Computed values

HISS + one-dimensional multiphonon theory with HSE06 coupling gives the H-N pair (H_{i}–N_{i}) in m-HfO2 (spin state with total moment 1 μB for defect charge +1 and 0 μB for defect charge 0, metastable form of the defect at charge 0) (remark: one charge is never the lowest (negative U); other routes probably dominate; such values missed their lab check badly, and real capture can be far faster) a direct non-radiative multiphonon capture cross-section for electrons at 300 K, defect initially in charge state +1 of 1.4e-22 cm².

DD-r²SCAN + one-dimensional multiphonon theory with HSE06 coupling gives the Mg-vacancy pair (Mg_{Si}–V_{C}) in 4H-SiC (at the h site of C and the k site of Si, spin moment 0 μB in charge state 0 and 1 μB in charge state -1) (remark: from an extrapolated curve; such values missed their lab check badly, and real capture can be far faster) a direct non-radiative multiphonon capture cross-section for electrons at 300 K, defect initially in charge state 0 of 1e-16 cm².

r²SCAN + one-dimensional multiphonon theory with HSE06 coupling gives a Mn dopant on a Ga site (Mn_{Ga}) in monoclinic Ga2O3 (gallium site having 6 oxygen neighbours, mean distance 2.00 Å, excess of spin-up over spin-down worth 3 μB at charge +1 and 4 μB at charge 0) (remark: other routes probably dominate; depends on where the coupling is taken; such values missed their lab check badly, and real capture can be far faster) a direct non-radiative multiphonon capture cross-section for electrons at 300 K, defect initially in charge state +1 of 1.6e-14 cm².

HSE06 + one-dimensional multiphonon theory gives an Os dopant on a Ga site (Os_{Ga}) in ZnGaInO4 (P2/m, #10) (cation-ordered structure, total magnetic moment 2 μB for q = +3 and 1 μB for q = +2) (remark: the carrier changes its orbital on the way; from an extrapolated curve; other routes probably dominate; such values missed their lab check badly, and real capture can be far faster) a direct non-radiative multiphonon capture cross-section for electrons at 300 K, defect initially in charge state +3 of 6.3e-18 cm², a direct non-radiative multiphonon capture cross-section for electrons at 150 K, defect initially in charge state +3 of 2.2e-18 cm², a direct non-radiative multiphonon capture cross-section for electrons at 450 K, defect initially in charge state +3 of 1.7e-17 cm², a nonradiative electron capture coefficient at 300 K, direct multiphonon emission, for a center initially in charge state +3 of 1.5e-10 cm³/s and an E_a of the electron capture cross section around 300 K, defect initially in charge state +3 of 0.06 eV.

HSE06 + one-dimensional multiphonon theory predicts that a Fe dopant on an Al site (Fe_{Al}) in alpha-Al2O3 (R-3c, #167) (N↑ − N↓ equivalent to 4 μB at q = -1 and 3 μB at q = -2) (remark: other routes probably dominate; depends on where the coupling is taken; such values missed their lab check badly, and real capture can be far faster) has a direct non-radiative multiphonon capture cross-section for electrons at 300 K, defect initially in charge state -1 of 3.9e-20 cm², a direct non-radiative multiphonon capture cross-section for electrons at 150 K, defect initially in charge state -1 of 8.8e-21 cm², a direct non-radiative multiphonon capture cross-section for electrons at 450 K, defect initially in charge state -1 of 8.6e-20 cm², a nonradiative electron capture coefficient at 300 K, direct multiphonon emission, for a center initially in charge state -1 of 7.4e-13 cm³/s and an E_a of the electron capture cross section around 300 K, defect initially in charge state -1 of 0.05 eV.

DD-r²SCAN + one-dimensional multiphonon theory with HSE06 coupling gives the F-vacancy pair (F_{N}–V_{Ga}) in GaN (N↑ − N↓ equivalent to 1 μB at q = 0 and 0 μB at q = -1) (remark: other routes probably dominate; depends on where the coupling is taken; such values missed their lab check badly, and real capture can be far faster) a direct non-radiative multiphonon capture cross-section for electrons at 300 K, defect initially in charge state 0 of 3.4e-24 cm².

HSE06 + one-dimensional multiphonon theory predicts that a Si antisite on the N site (Si_{N}) in beta-Si3N4 (nitrogen site having 3 silicon neighbours, mean distance 1.73 Å, excess of spin-up over spin-down worth 0 μB at charge +1 and 1 μB at charge 0) (remark: one charge is never the lowest (negative U); depends on where the coupling is taken; such values missed their lab check badly, and real capture can be far faster) has a direct non-radiative multiphonon capture cross-section for electrons at 300 K, defect initially in charge state +1 of 1.1e-14 cm², a direct non-radiative multiphonon capture cross-section for electrons at 150 K, defect initially in charge state +1 of 1.9e-14 cm², a direct non-radiative multiphonon capture cross-section for electrons at 450 K, defect initially in charge state +1 of 9.4e-15 cm², a nonradiative electron capture coefficient at 300 K, direct multiphonon emission, for a center initially in charge state +1 of 1.5e-07 cm³/s and an E_a of the electron capture cross section around 300 K, defect initially in charge state +1 of -0.02 eV.

HSE06 + one-dimensional multiphonon theory gives a La vacancy (V_{La}) in hexagonal La2O3 (spin state with total moment 0 μB for defect charge -1 and 1 μB for defect charge -2, metastable form of the defect at charge -2) (remark: a lower electronic state was found; one charge is never the lowest (negative U); the carrier changes its orbital on the way; one vibration describes it poorly; from an extrapolated curve; such values missed their lab check badly, and real capture can be far faster) a direct non-radiative multiphonon capture cross-section for electrons at 300 K, defect initially in charge state -1 of 1.8e-16 cm², a direct non-radiative multiphonon capture cross-section for electrons at 150 K, defect initially in charge state -1 of 7e-17 cm², a direct non-radiative multiphonon capture cross-section for electrons at 450 K, defect initially in charge state -1 of 2.9e-16 cm², a nonradiative electron capture coefficient at 300 K, direct multiphonon emission, for a center initially in charge state -1 of 2.1e-09 cm³/s and an E_a of the electron capture cross section around 300 K, defect initially in charge state -1 of 0.03 eV.

HISS + one-dimensional multiphonon theory with HSE06 coupling gives an O vacancy (V_{O}) in ordered Hf0.5Zr0.5O2 (Pc, #7) (on the O sublattice with 2 Hf and 2 Zr neighbours, average bond length 2.19 Å, total magnetization 0 μB for q = 0 and 1 μB for q = -1, in a metastable structure at q = 0) (remark: near or past the s-wave limit, so it only shows fast capture; such values missed their lab check badly, and real capture can be far faster) a direct non-radiative multiphonon capture cross-section for electrons at 300 K, defect initially in charge state 0 of 3.2e-14 cm².

DD-r²SCAN + one-dimensional multiphonon theory with HSE06 coupling predicts that the Sn-H pair (Sn_{Si}–H_{i}) in Si (N↑ − N↓ equivalent to 1 μB at q = 0 and 0 μB at q = -1) (remark: one charge is never the lowest (negative U); other routes probably dominate; such values missed their lab check badly, and real capture can be far faster) has a direct non-radiative multiphonon capture cross-section for electrons at 300 K, defect initially in charge state 0 of 3.7e-21 cm².

HISS + one-dimensional multiphonon theory with HSE06 coupling predicts that a N vacancy (V_{N}) in AlN (N↑ − N↓ equivalent to 0 μB at q = +1 and 1 μB at q = 0) (remark: from an extrapolated curve; other routes probably dominate; such values missed their lab check badly, and real capture can be far faster) has a direct non-radiative multiphonon capture cross-section for electrons at 300 K, defect initially in charge state +1 of 9.3e-17 cm².

HISS + one-dimensional multiphonon theory with HSE06 coupling gives Fe at an interstitial site (Fe_{i}) in zinc-blende Si0.5Ge0.5 (ordered compound, not a random alloy, M_tot(q = +1) = 3 μB, M_tot(q = 0) = 2 μB) (remark: other routes probably dominate; such values missed their lab check badly, and real capture can be far faster) a direct non-radiative multiphonon capture cross-section for electrons at 300 K, defect initially in charge state +1 of 1.1e-14 cm².

DD-r²SCAN + one-dimensional multiphonon theory with HSE06 coupling predicts that Ir on In's site in zinc-blende InP (F-43m) (net spin 1 μB at charge +1 and 2 μB at charge 0) (remark: the spin is unsure; from an extrapolated curve; other routes probably dominate; such values missed their lab check badly, and real capture can be far faster) has a hole capture cross section by direct multiphonon emission at 300 K for the defect in charge state 0 of 1.6e-20 cm².

DD-r²SCAN + one-dimensional multiphonon theory with HSE06 coupling gives K at an interstitial site (K_{i}) in alpha-quartz SiO2 (spin state with total moment 1 μB for defect charge 0 and 0 μB for defect charge -1, metastable form of the defect at charge 0) (remark: one charge is never the lowest (negative U); near or past the s-wave limit, so it only shows fast capture; depends on where the coupling is taken; such values missed their lab check badly, and real capture can be far faster) a direct non-radiative multiphonon capture cross-section for electrons at 300 K, defect initially in charge state 0 of 3.9e-16 cm².